First-principles data

Mg3AuAg2 [No. 123], (110) surface plane, 9.3-Å-thick slab | mBEEF (remark: doubtful: it includes the strain energy of another functional's geometry) | surface energy σ 0.9 J m-2
arsenic dioxide, O-site Se (site 1 of 3) in a sheet, 1 out of 16 | optPBE-vdW (remark: doubtful) | electron affinity (EA) 4.5 eV
Ni5Si [No. 65] | DFT (PBEsol) | formation energy per atom -0.3 eV/atom
BaPd2GeAs [No. 139] | DFT (PBEsol) | formation energy per atom -0.8 eV/atom
Mg3WN3 [No. 63], N-site O (site 1 of 2), doped with 8.33% oxygen | HSE06 hybrid DFT | calculated energy separation between the highest filled and lowest empty states 0.000 eV
LaRhPdSi2 [No. 119], (100) surface plane, 8.3-Å-thick slab | AM05 | work function Φ 3.7 eV
ScGeTe3 [P21/m] | DFT-LDA (remark: doubtful: it includes the strain energy of another functional's geometry) | formation energy per atom -0.6 eV/atom
ZrSi2 [Cmcm], Fe substituting for Si (next to 2 Si and 6 Zr), 1 in 36 | r2SCAN meta-GGA | mean density of states in a window of roughly ±0.4 eV centred on E_F 0.220 states/eV per atom | spin polarization P close to the Fermi level -1.48 % | net μ_spin per cell 3.421 Bohr magnetons | largest atomic spin magnetic moment 2.873 Bohr magnetons